| crystal | space group | system | method | remark | ε(0/−) − E_v [eV] | E_c − ε(0/−) [eV] |
|---|---|---|---|---|---|---|
| Ba3NF3 | P21/m | S on F's site, site 2e at 0.65 0.25 0.61 | HSE06 | further charges may be stable | 0.61 | 1.66 |